{"compound": "β-Ga2O3 (space group C2/m) doped with 3.2×10²¹ cm⁻³ Mo (8.33% substitution on the Ga sublattice)", "system": "neutral dopant in a periodic supercell, site coordinated by 6 O, undoped r2SCAN lattice parameters, without SOC", "method": "HSE06 on r2SCAN geometries", "remark": "not checked against measurements; other states lie between the host-like edges", "theoretical change in the band gap on doping (between the host-like band edges) [eV]": 0.319, "theoretical gap between the doped cell's filled and empty bands (at the sampled k-points) [eV]": 1.619}
{"compound": "hexagonal 2H-WS2 (P63/mmc) with S sites 2.08% occupied by N (7.7×10²⁰ dopants/cm³)", "system": "layered crystal in bulk form, neutral dopant superlattice, r2SCAN+rVV10 cell parameters of the undoped host, SOC excluded", "method": "TASK on r2SCAN+rVV10 geometries", "remark": "the same calculation in HSE06 missed its lab check", "theoretical change in the band gap on doping (between the host-like band edges) [eV]": -0.123}
{"compound": "4H-SiC (P63mc) doped with arsenic to 3.0×10²¹ cm⁻³ (6.25% of the silicon sites)", "system": "dopants: neutral and periodic, site: quasi-cubic, neighbors: 4 C, lattice: undoped r2SCAN, site symmetry: 3m, SOC: off", "method": "TASK on r2SCAN geometries", "remark": "the same calculation in HSE06 missed its lab check; another form is close in energy, and other methods may prefer it", "theoretical change in the band gap on doping (between the host-like band edges) [eV]": -0.102}
{"compound": "2H-MoSe2 (P63/mmc) with Ta on 3.12% of the Mo sites (5.0×10²⁰ cm⁻³)", "system": "bulk layered crystal, periodic array of neutral dopants, at the undoped r2SCAN+rVV10 lattice, no spin-orbit coupling", "method": "LAK on r2SCAN+rVV10 geometries", "remark": "the same calculation in HSE06 missed its lab check", "theoretical change in the band gap on doping (between the host-like band edges) [eV]": -0.030}
{"compound": "Sn-substituted InGaZnO4 (R3m, 11.1% of the Zn sublattice, 1.4×10²¹ cm⁻³)", "system": "non-SOC calculation, crystal with distinct Ga and Zn layers, ordered array of charge-neutral dopants, undoped lattice constants from r2SCAN", "method": "LAK on r2SCAN geometries", "remark": "not checked against measurements; its carriers just fill a band of the ordered array, and might be free in a random alloy", "theoretical change in the band gap on doping (between the host-like band edges) [eV]": -0.155}
{"compound": "Sn-substituted InGaZnO4 (R3m, 11.1% of the Ga sublattice, 1.4×10²¹ cm⁻³)", "system": "non-SOC calculation, crystal with distinct Ga and Zn layers, ordered array of charge-neutral dopants, undoped lattice constants from r2SCAN", "method": "TASK on r2SCAN geometries", "remark": "the same calculation in HSE06 missed its lab check", "theoretical change in the band gap on doping (between the host-like band edges) [eV]": -0.228}
{"compound": "InGaZnO4 (R3m) with Hf on 11.1% of the Ga sites (1.4×10²¹ cm⁻³)", "system": "crystal with Ga and Zn in separate layers, periodic array of neutral dopants, at the undoped r2SCAN lattice, no spin-orbit coupling", "method": "TASK on r2SCAN geometries", "remark": "the same calculation in HSE06 missed its lab check", "theoretical change in the band gap on doping (between the host-like band edges) [eV]": 0.066}
{"compound": "Si (Fd-3m) with B on 1.85% of the Si sites (9.2×10²⁰ cm⁻³)", "system": "periodic array of neutral dopants, at the undoped r2SCAN lattice, no spin-orbit coupling", "method": "LAK on r2SCAN geometries", "remark": "the same calculation in HSE06 missed its lab check", "theoretical change in the band gap on doping (between the host-like band edges) [eV]": -0.015}
{"compound": "P-doped Si3Ge (P-4m2, 0.694% of Si sites substituted, 2.5×10²⁰ cm⁻³)", "system": "ordered alloy, periodic array of neutral dopants, site beside 4 Si, at the undoped r2SCAN lattice, site symmetry -42m, no spin-orbit coupling", "method": "TASK on r2SCAN geometries", "remark": "the same calculation in HSE06 missed its lab check; another form is close in energy, and other methods may prefer it", "theoretical change in the band gap on doping (between the host-like band edges) [eV]": -0.011}
{"compound": "cubic SiC (3C, F-43m) with 3.12% of the silicon atoms replaced by tellurium (1.5×10²¹ cm⁻³)", "system": "regular array of uncharged dopant atoms, r2SCAN-optimized cell of the undoped host, site point group -43m, spin-orbit effects omitted", "method": "DFT (r2SCAN)", "remark": "the same calculation in HSE06 missed its lab check; another form is close in energy, and other methods may prefer it", "theoretical change in the band gap on doping (between the host-like band edges) [eV]": -0.101}
{"compound": "P63mc ZnO containing 2.6×10²¹ cm⁻³ of Mo_Zn substitutional defects (6.25% of Zn sites)", "system": "periodic charge-neutral doping, pristine r2SCAN lattice constants, SOC not included", "method": "TASK on r2SCAN geometries", "remark": "the same calculation in HSE06 missed its lab check; dopant states pin the Fermi level, so the carrier count is an estimate", "theoretical change in the band gap on doping (between the host-like band edges) [eV]": -0.019}
{"compound": "Si3Ge in the P-4m2 structure with 3.12% substitution of Ge by As (3.8×10²⁰ cm⁻³)", "system": "ordered alloy, periodically repeated neutral dopants, lattice constants fixed at the undoped r2SCAN values, no SOC", "method": "LAK on r2SCAN geometries", "remark": "the same calculation in HSE06 missed its lab check", "theoretical change in the band gap on doping (between the host-like band edges) [eV]": -0.070}
{"compound": "heavily doped Si (Fd-3m) with Sn substituting for 1.85% of the host atoms (9.2×10²⁰ cm⁻³)", "system": "periodic charge-neutral doping, pristine r2SCAN lattice constants, SOC not included", "method": "HSE06 on r2SCAN geometries", "remark": "this method missed its lab check", "theoretical change in the band gap on doping (between the host-like band edges) [eV]": -0.064}
{"compound": "Si-substituted InGaZnO4 (R3m, 25% of the In sublattice, 3.1×10²¹ cm⁻³)", "system": "non-SOC calculation, crystal with distinct Ga and Zn layers, ordered array of charge-neutral dopants, undoped lattice constants from r2SCAN", "method": "TASK on r2SCAN geometries", "remark": "the same calculation in HSE06 missed its lab check", "theoretical change in the band gap on doping (between the host-like band edges) [eV]": -0.370}
{"compound": "Nb-doped In2O3 (Ia-3, 6.25% of In sites substituted, 1.9×10²¹ cm⁻³)", "system": "neutral dopant in a periodic supercell, site coordinated by 6 O, undoped r2SCAN lattice parameters, site symmetry 2, without SOC", "method": "LAK on r2SCAN geometries", "remark": "the same calculation in HSE06 missed its lab check; another form is close in energy, and other methods may prefer it", "theoretical change in the band gap on doping (between the host-like band edges) [eV]": 0.224}
{"compound": "3C-SiC (F-43m) with Al on 1.56% of the C sites (7.6×10²⁰ cm⁻³)", "system": "periodic array of neutral dopants, at the undoped r2SCAN lattice, no spin-orbit coupling", "method": "DFT (r2SCAN)", "remark": "not checked against measurements", "theoretical change in the band gap on doping (between the host-like band edges) [eV]": 0.125}